HSE06 with spin-orbit coupling gives rhombohedral BiGeI in R3̄m a HSE06 band gap including spin–orbit coupling of 0.00 eV and a HSE06 topologically non-trivial gap of 0.00 eV.
HSE06 hybrid DFT gives monoclinic OsP₂O in P2₁/m a calculated band gap of 0.30 eV.
phonons alone in PBEsol, at 300 K predicts that cubic GaOsRuV in F4̄3m has an electron MFP at 300 K of 11.8 nm.
DD-r²SCANH with spin-orbit coupling gives rhombohedral Rh₂O₃ in R3̄c a DD-r2SCANH minimum direct gap minus fundamental gap of 0.19 eV.